First-principles data

cubic perovskite NbBaO₃ [Pm-3m, #221], (211) face / DFT (r2SCAN) / E_vac − EF 2.55 eV
Hf3Ta2Ge3 [P63/mcm], (10-10) surface / r2SCAN+rVV10 / E_vac − EF 4.78 eV
AgEuCaSi₃ [Fmmm, #69], (010) face / DFT (r2SCAN) / E_vac − EF 2.83 eV
Ga₃FeMn₄ [P-31m, #162], (10-12) face / DFT (r2SCAN) / E_vac − EF 4.44 eV